DFT results

| crystal | case | theory | remark | bond strength (BDE, 0 K) [eV] |
|---|---|---|---|---|
| gas-phase dissociation Ti(NMe2)(OH) → Ti(OH) + NMe2 | - | PBE0-D3(BJ)//ωB97X-D3(BJ) | not checked against measurements; a ground state's spin is unsure | 3.49 |
| vapor-phase SnH2(PH3) splitting into neutral SnH2 and PH3 fragments | - | ωB97M-V//ωB97X-D3(BJ) | not checked against measurements | 0.56 |
| gas-phase dissociation IrCp(C2Me2) → Ir(C2Me2) + Cp | C2Me2: 2-butyne | ωB97M-V//ωB97X-D3(BJ) | not checked against measurements | 4.93 |
| gas-phase bond fission of VOF3 yielding VF3 + O | - | PBE0-D3(BJ)//ωB97X-D3(BJ) | not checked against measurements | 5.30 |
| gas-phase dissociation GaMeF2 → GaMeF + F | - | r²SCAN-D4//ωB97X-D3(BJ) | not checked against measurements | 5.41 |
| vapor-phase CuCl(NH3) splitting into neutral CuCl and NH3 fragments | - | CCSD(T)//ωB97X-D3(BJ) | not checked against measurements | 1.92 |
| gas-phase bond fission of AlCl2(AsH3) yielding AlCl(AsH3) + Cl | - | r²SCAN-D4//ωB97X-D3(BJ) | not checked against measurements | 3.68 |
| gas-phase bond fission of SiF2ClBr yielding SiF2Cl + Br | - | B2GP-PLYP-D3(BJ)//ωB97X-D3(BJ) | not checked against measurements | 4.08 |